According to DFT (PBEsol), AlPO4 (No. 82) (+2.4% uniaxial strain along [110]) (remark: doubtful) has an orientationally averaged effective hole mass (harmonic average) of 3.362 m_e.

According to DFT (PBE), a two-dimensional crystal of Zr3S5Te (remark: doubtful: the gap is so narrow that the bands may be crossed or inverted) has a calculated E_g of 0.1 eV.

According to LAK, VSi (No. 65) (remark: doubtful: it includes the strain energy of another functional's geometry) has a formation enthalpy of -0.3 eV/atom.

According to DFT (PBEsol), HgCdSeTe (I-4m2) has a formation enthalpy of -0.3 eV/atom.

At the DFT (r2SCAN) level, a two-dimensional crystal of Ti2SSe3 (on the lattice of Sn2SSe3) (remark: doubtful) shows an effective mass of electrons of 1.27 m_e.

At the HSE06@PBE level, CdZn3Te4 (No. 215) shows a calculated smallest valence-to-conduction band gap at the same k-point of 1.905 eV.

According to DFT (PBE), Cu2SSe (P3m1) has a formation enthalpy of -0.2 eV/atom.

At the WC level, Cd2SnGeO6 (No. 146) shows a calculated smallest valence-to-conduction band gap at the same k-point of 1.087 eV.

According to DFT (PBE), hexagonal Na3P (No. 194) has a G_VRH of 14.61 GPa, a Young's modulus E in the Hill approximation of 36.73 GPa, an elastic stiffness constant C11 of 49.18 GPa, an elastic stiffness constant C12 of 20.62 GPa and an elastic stiffness constant C13 of 6.61 GPa.

According to DFT (PBE), Ni4SiPd3 (Pm) has a N(E) within ~0.2 eV of E_F of 1.244 states/eV per atom, a spin polarization around the Fermi energy of -36.45 % and a highest spin magnetic moment among all atomic sites of 0.317 Bohr magnetons.

According to r2SCAN+rVV10, BiMnO2S (No. 99) has a N(E) within ~0.2 eV of E_F of 0.114 states/eV per atom, a spin polarization around the Fermi energy of 100 % and a highest spin magnetic moment among all atomic sites of 3.328 Bohr magnetons.

According to DFT (PBEsol), TiSi2O6 (C222) has a length of lattice vector a of 5.155 Å, a unit cell dimension b of 9.434 Å, a length of lattice vector c of 5.827 Å, a mass per unit volume of 2.344 g/cm^3, a mean NN distance of 1.643 Å and a minimum first-shell coordination distance d_min of Si of 1.618 Å.

At the DFT (LDA) level, AuIn4 (Ccce) (+1% biaxial strain in the (010) plane) shows a calculated E_g of 0.0 eV.

According to PBE0@PBE, w-BN (+3% biaxial strain in the (0001) plane, other dimensions held) has a calculated E_g of 7.4 eV. Measurements on unstrained BN (hexagonal, P63/mmc) find a band gap of 5.95 eV (single crystal, direct).

At the DFT (LDA) level, Ag2PbSnS5 (No. 156) shows a formation enthalpy of -0.3 eV/atom.

According to DFT (PBEsol), B1 InN (+2.4% biaxial strain in the (001) plane) has a lowest optical phonon frequency at Γ (imaginary shown as negative) of 177.1 cm-1.